Simulation summary

Calculations on HfTiO4 (P21212) with r2SCAN yield a hole effective mass along the a axis of 2.0 mₑ, a m_h* along b of 3.7 mₑ and a c-axis hole mass m_h,c of 4.0 mₑ. With r2SCAN+U+rVV10, we obtain for Cl6 Tl2 W1 (I4/mmm) an ab-plane hole mass of 1.8 mₑ and a c-axis hole mass m_h,c of 14 mₑ.